Calculated properties

P-4m2 AlGaAs2(001) [zincblende (100)] on P42/mnm TiO2(100) / r2SCAN+rVV10 with HSE06 band edges / ΔE$_v$ (AlGaAs$_2$ relative to TiO$_2$) 2.92 eV / ΔE$_c$ (AlGaAs$_2$ relative to TiO$_2$) 1.29 eV
SiO$_2$(101) [P4$_1$2$_1$2]/YOF(0001) [R$\bar{3}$m] stack / r2SCAN+rVV10 with HSE06 band edges / ΔE$_v$ (SiO$_2$ relative to YOF) -1.78 eV / ΔE$_c$ (SiO$_2$ relative to YOF) -0.880 eV
Cu$_2$CdGeTe$_4$(103) [I$\bar{4}$2m]/K$_2$Se$_3$(110) [Cmc2$_1$] stack / r2SCAN+rVV10 with HSE06 band edges / ΔE$_v$ (Cu$_2$CdGeTe$_4$ relative to K$_2$Se$_3$) 0.703 eV / ΔE$_c$ (Cu$_2$CdGeTe$_4$ relative to K$_2$Se$_3$) -0.255 eV
InSe(0001) [R3m]/Ba$_2$ZrO$_4$(001) [I4/mmm] stack / r2SCAN+rVV10 with HSE06 band edges / ΔE$_v$ (InSe relative to Ba$_2$ZrO$_4$) -0.252 eV / ΔE$_c$ (InSe relative to Ba$_2$ZrO$_4$) -3.74 eV
P63/mmc BN(0001) on Pmc21 AlGaN2(010) [wurtzite (10-10)] / r2SCAN+rVV10 with HSE06 band edges / ΔE$_v$ (BN relative to AlGaN$_2$) 0.346 eV / ΔE$_c$ (BN relative to AlGaN$_2$) 1.47 eV
R-3m RbLaSe2(0001) on Pmn21 Cu3PSe4(010) / r2SCAN+rVV10 with HSE06 band edges / ΔE$_v$ (RbLaSe$_2$ relative to Cu$_3$PSe$_4$) 0.800 eV / ΔE$_c$ (RbLaSe$_2$ relative to Cu$_3$PSe$_4$) 2.60 eV
BaNiF$_6$(11$\bar{2}$0) [R$\bar{3}$m]/MoSe$_2$(0001) [P6$_3$/mmc] stack / r2SCAN+rVV10 with HSE06 band edges / ΔE$_v$ (BaNiF$_6$ relative to MoSe$_2$) -3.40 eV / ΔE$_c$ (BaNiF$_6$ relative to MoSe$_2$) -0.823 eV
MgMoN$_2$(0001) [P6$_3$/mmc]/BN(111)B [F$\bar{4}$3m] stack / r2SCAN+rVV10 with HSE06 band edges / ΔE$_v$ (MgMoN$_2$ relative to BN) 1.63 eV / ΔE$_c$ (MgMoN$_2$ relative to BN) -2.88 eV
InSe(0001) [R3m]/CaAl$_4$O$_7$(100) [C2/c] stack / r2SCAN+rVV10 with HSE06 band edges / ΔE$_v$ (InSe relative to CaAl$_4$O$_7$) 1.41 eV / ΔE$_c$ (InSe relative to CaAl$_4$O$_7$) -3.34 eV
LaBr$_3$(10$\bar{1}$0) [P6$_3$/m]/Si(111) [Fd$\bar{3}$m] stack / r2SCAN+rVV10 with HSE06 band edges / ΔE$_v$ (LaBr$_3$ relative to Si) -2.53 eV / ΔE$_c$ (LaBr$_3$ relative to Si) 0.758 eV
Si$_2$N$_2$O(100) [Cmc2$_1$]/CaSnO$_3$(0001) [R$\bar{3}$] stack / r2SCAN+rVV10 with HSE06 band edges / ΔE$_v$ (Si$_2$N$_2$O relative to CaSnO$_3$) -2.72 eV / ΔE$_c$ (Si$_2$N$_2$O relative to CaSnO$_3$) -0.873 eV
Si$_3$N$_4$(0001) [P6$_3$/m]/YCuS$_2$(001) [Pnma] stack / r2SCAN+rVV10 with HSE06 band edges / ΔE$_v$ (Si$_3$N$_4$ relative to YCuS$_2$) 0.591 eV / ΔE$_c$ (Si$_3$N$_4$ relative to YCuS$_2$) 3.73 eV
GeTe(110) [Fm$\bar{3}$m]/ZrO$_2$(001) [P4$_2$/nmc] stack, fit 3 / r2SCAN+rVV10 with HSE06 band edges / ΔE$_v$ (GeTe relative to ZrO$_2$) 4.36 eV / ΔE$_c$ (GeTe relative to ZrO$_2$) -1.05 eV
In$_2$Ge$_2$O$_7$(010) [C2/m]/BiVO$_4$(11$\bar{1}$) [C2/c] stack / r2SCAN+rVV10 with HSE06 band edges / ΔE$_v$ (In$_2$Ge$_2$O$_7$ relative to BiVO$_4$) -1.39 eV / ΔE$_c$ (In$_2$Ge$_2$O$_7$ relative to BiVO$_4$) -0.651 eV
SrCN$_2$(01$\bar{1}$2) [R$\bar{3}$m]/LaAlO$_3$(110) [Pm$\bar{3}$m] stack / r2SCAN+rVV10 with HSE06 band edges / ΔE$_v$ (SrCN$_2$ relative to LaAlO$_3$) 0.169 eV / ΔE$_c$ (SrCN$_2$ relative to LaAlO$_3$) -0.292 eV
GeO$_2$(10$\bar{1}$0) [P3$_1$21]/PdF$_4$(100) [Fdd2] stack / r2SCAN+rVV10 with HSE06 band edges / ΔE$_v$ (GeO$_2$ relative to PdF$_4$) 0.140 eV / ΔE$_c$ (GeO$_2$ relative to PdF$_4$) 2.62 eV